{"compound": "gas-phase electron-impact dissociative ionization ZrH2F2 + e⁻ → H⁺ + ZrHF2 + 2e⁻", "method": "PBE0-D3(BJ)//ωB97X-D3(BJ)", "remark": "not checked against measurements", "0 K thermochemical threshold energy [eV]": 16.65}
{"compound": "the gas-phase dissociative ionization e⁻ + TaF5(NMe3) → TaF5⁺ + NMe3 + 2 e⁻", "method": "B2GP-PLYP-D3(BJ)//ωB97X-D3(BJ)", "remark": "not checked against measurements", "0 K thermochemical threshold energy [eV]": 14.94}
{"compound": "P–H bond scission on electron attachment to gas-phase PH giving P⁻ and neutral H", "method": "CCSD(T)//ωB97X-D3(BJ)", "remark": "not checked against measurements", "0 K thermochemical threshold energy [eV]": 2.31}
{"compound": "GeCl2⁺ + O + 2e⁻ channel in electron ionization of gaseous GeOCl2", "method": "ωB97M-V//ωB97X-D3(BJ)", "remark": "not checked against measurements", "0 K thermochemical threshold energy [eV]": 13.28}
{"compound": "gas-phase dissociative ionization e⁻ + GeMe2(iPr) → GeMe(iPr)⁺ + CH3 + 2 e⁻", "method": "B2GP-PLYP-D3(BJ)//ωB97X-D3(BJ)", "remark": "not checked against measurements", "0 K thermochemical threshold energy [eV]": 9.59}
{"compound": "dissociative electron attachment to gas-phase GeH2(OH2) producing GeH2⁻ and H2O", "method": "B2GP-PLYP-D3(BJ)//ωB97X-D3(BJ)", "remark": "not checked against measurements", "0 K thermochemical threshold energy [eV]": -0.55}
{"compound": "gas-phase dissociative electron attachment e⁻ + 2-C4F8 → CF3CFCCF3 + F⁻", "system": "parent molecule: (E)-octafluoro-2-butene", "method": "B2GP-PLYP-D3(BJ)//ωB97X-D3(BJ)", "remark": "not checked against measurements", "0 K thermochemical threshold energy [eV]": 1.65}
{"compound": "the gas-phase dissociative electron attachment e⁻ + PdMe2 → PdMe + CH3⁻", "method": "r²SCAN-D4//ωB97X-D3(BJ)", "remark": "not checked against measurements", "0 K thermochemical threshold energy [eV]": 2.34}
{"compound": "the gas-phase dissociative electron attachment e⁻ + Cr(acac)2 → Cr(acac) + acac⁻", "system": "acac: acetylacetonato", "method": "B2GP-PLYP-D3(BJ)//ωB97X-D3(BJ)", "remark": "not checked against measurements", "0 K thermochemical threshold energy [eV]": 2.71}
{"compound": "gas-phase HfF4⁺ production via e⁻ + HfF4(NH3) → HfF4⁺ + NH3 + 2e⁻", "method": "r²SCAN-D4//ωB97X-D3(BJ)", "remark": "not checked against measurements", "0 K thermochemical threshold energy [eV]": 14.73}
{"compound": "the gas-phase dissociative ionization e⁻ + PO2H → P(O)H + O⁺ + 2 e⁻", "method": "ωB97M-V//ωB97X-D3(BJ)", "remark": "not checked against measurements", "0 K thermochemical threshold energy [eV]": 19.51}
{"compound": "the gas-phase ion-pair formation e⁻ + TiCl3(OSiMe3) → TiCl3⁻ + OSiMe3⁺ (rearranged) + e⁻", "method": "r²SCAN-D4//ωB97X-D3(BJ)", "remark": "not checked against measurements", "0 K thermochemical threshold energy [eV]": 9.23}
{"compound": "WFCl3⁻ + F dissociation channel of electron attachment to an isolated WF2Cl3 molecule", "method": "PBE0-D3(BJ)//ωB97X-D3(BJ)", "remark": "not checked against measurements", "0 K thermochemical threshold energy [eV]": 2.31}
{"compound": "the gas-phase dissociative electron attachment e⁻ + TaF(NH2) → TaF + NH2⁻", "method": "B2GP-PLYP-D3(BJ)//ωB97X-D3(BJ)", "remark": "not checked against measurements; a ground state's spin is unsure; spin-contaminated", "0 K thermochemical threshold energy [eV]": 3.92}
{"compound": "gas-phase dissociative electron attachment e⁻ + AlMe2(nPr) → AlMe(nPr)⁻ + CH3", "method": "ωB97M-V//ωB97X-D3(BJ)", "remark": "not checked against measurements", "0 K thermochemical threshold energy [eV]": 2.63}
{"compound": "the gas-phase ion-pair formation e⁻ + RuMe → Ru⁺ + CH3⁻ + e⁻", "method": "r²SCAN-D4//ωB97X-D3(BJ)", "remark": "not checked against measurements; an atom's spin-orbit lowering may be too small", "0 K thermochemical threshold energy [eV]": 9.87}